Simulation summary

clean Mo(110) surface, reaction MoCl5 → MoCl4* + Cl* at a full inhibitor layer of pentanenitrile (bound by BuCN → C5H8N* + ½ H2; 2.6 per nm²), less one molecule per cell,, 1.54 nm² cell / r²SCAN+rVV10 / Bader charge of the reacting Cl atom at the transition state: -0.60 e